Computed values

Crystal; Symmetry; System; lab value; Functional; Result
W3MoSe8; P-6m2, #187; -; -; DD-r2SCANH with spin-orbit coupling; theoretical bandgap energy 1.3 eV
CuCd2GaTe4; I-42m, #121; -; -; Boltzmann equation in r2SCAN+rVV10; "fraction of the phonon thermal conductivity carried by interband tunneling at 300 K (r2SCAN BTE) 2.36 %; highest-to-lowest directional ratio of lattice thermal conductivity κl at 300 K obtained by solving the BTE with r2SCAN force constants 1.19; r2SCAN BTE phonon thermal conductivity κph in the direction of poorest heat conduction at 300 K 3.80 W m⁻¹ K⁻¹; mean relative spectral width of the phonon modes at 300 K from Boltzmann transport theory at the r²SCAN level 1.83 %; lattice thermal conductivity (κxx + κyy + κzz)/3 at 300 K (r2SCAN, BTE) 4.29 W m⁻¹ K⁻¹"
MnTi4(PO4)6; R-3, #148; -; density 3.083 g/cm³ (single crystal, calculated from X-ray cell, X-ray diffraction); r2SCAN+U; "crystal density 3.04 g/cc; energy above the convex hull of competing phases -13 meV per atom"
Ti4Zn2O; C2/m, #12; wavelength: 555, thickness: 200; -; PBEsol; "plasma energy (minimum over polarisation directions) 2.44 eV; ratio of the second-largest to the largest principal plasma energy 0.61; reflectance R at λ = 555 nm 52 %; plasmonic figure of merit −ε′/ε″ at 555 nm 0.01; L* 77.2; a* (redness/greenness) 2"